Relaxed structures from a DFT study of the aqueous cleavage of the Si-N bond of Si(NHSiH3)3-NH2 (a cluster model of silicon nitride) by water (helped by H3PO4); 3 further explicit waters

They can include metastable forms and fragments. Learned potentials proposed many of the starting structures.

An intermediate (25 H, 4 N, 8 O, 1 P and 4 Si atoms, singlet), relaxed in B3LYP-D4 in a continuum of water:
42
pbc="F F F"
Si -0.869 3.228 1.313
N -0.838 1.447 1.082
Si 0.663 0.672 0.014
N 1.994 -0.116 -1.23
Si 3.591 -0.52 -0.506
N 1.555 0.138 1.467
Si 1.223 -1.266 2.402
N -0.375 1.226 -1.573
O -3.343 0.069 0.398
O -0.212 -0.848 0.018
P -0.859 -1.864 -0.995
O -2.138 -1.276 -1.548
O 0.162 -2.293 -2.021
O -1.19 -3.129 -0.077
O -2.839 -2.24 1.85
O 0.282 -0.438 -4.043
O 1.418 2.222 -0.121
H -2.094 3.534 2.093
H -0.96 3.879 -0.007
H 0.316 3.639 2.086
H -0.743 1.001 2.002
H 1.581 -0.974 -1.639
H 3.48 -1.745 0.302
H 4.122 0.641 0.23
H 4.482 -0.794 -1.663
H 2.114 0.837 1.954
H 1.449 -2.54 1.678
H -0.161 -1.316 2.956
H 2.149 -1.247 3.57
H -0.067 0.796 -2.461
H -0.323 2.238 -1.713
H -2.989 -0.395 -0.414
H -1.76 1.103 0.752
H -1.365 0.973 -1.498
H -0.522 -0.469 -4.582
H -4.234 0.376 0.173
H -2.257 -1.992 2.585
H -3.105 -1.381 1.44
H 0.194 -1.193 -3.41
H 2.147 0.515 -2.025
H -1.82 -2.887 0.665
H 2.143 2.39 0.494
